First-principles data

[optB88-vdW] Al2Se5 (space group C2/m), neutral Se vacancy (3-fold site), 42-atom cell, Se-rich (remark: doubtful: it includes the strain energy of another functional's geometry): formation energy = 3.19 eV
[r2SCAN meta-GGA] WMoRuIr (space group Pmmm), neutral iridium vacancy (V_Ir), 32 atoms per supercell, pure elements as reference: formation energy = 3.78 eV
[r2SCAN+D3(BJ)] NbVI6 (space group P-31m), neutral native vanadium interstitial, 24 atoms per supercell, pure elements as reference: formation energy = -0.63 eV
[DFT-LDA] BaMgCuAs2 (space group I-4m2), neutral barium vacancy (V_Ba), 25 atoms per supercell, pure elements as reference (remark: doubtful: it includes the strain energy of another functional's geometry): formation energy = 4.80 eV
[r2SCAN meta-GGA] Mg2InAl3O8 (space group C2/m), neutral oxygen vacancy (V_O) (next to 1 Al), 28 atoms per supercell, pure elements as reference: formation energy = 5.67 eV
[r2SCAN+SOC] Sr3Pt7Zn2 (space group C2/m), neutral platinum-on-zinc antisite defect (Pt_Zn), 48 atoms per supercell, pure elements as reference (remark: doubtful: it includes the strain energy of another functional's geometry): formation energy = 0.71 eV
[SevenNet-0 (machine-learned potential)] PdCu4Sb (space group F-43m), neutral palladium-on-antimony antisite defect (Pd_Sb), 24 atoms per supercell, pure elements as reference: formation energy = -0.18 eV
[SCAN] Zr2NbPt9 (space group P4/mmm), neutral niobium-on-platinum antisite defect (Nb_Pt) (site 2 of 4), 24 atoms per supercell, pure elements as reference (remark: doubtful: it includes the strain energy of another functional's geometry): formation energy = 1.11 eV
[HSE06 hybrid DFT] La2Pt4AlGe3 (space group P-4m2), neutral platinum-on-germanium antisite defect (Pt_Ge) (4-fold site), 30 atoms per supercell, pure elements as reference (remark: doubtful: it includes the strain energy of another functional's geometry): formation energy = 0.92 eV
[HSE06 hybrid DFT] PdAg3 (space group Pmmn), neutral palladium-on-silver antisite defect (Pd_Ag) (site 2 of 2), Pd-rich environment, 32 atoms per supercell (remark: doubtful: it includes the strain energy of another functional's geometry): formation energy = -0.30 eV
[r2SCAN meta-GGA] ScMoO4F (space group C2/m), neutral O vacancy (site 2 of 3), 28-atom cell, from the pure elements: formation energy = 5.50 eV
[r2SCAN+D3(BJ)-ATM] CdZn6S7 (space group C2), neutral sulfur vacancy (V_S) (site 1 of 4), 28 atoms per supercell, pure elements as reference (remark: doubtful: it includes the strain energy of another functional's geometry): formation energy = 3.73 eV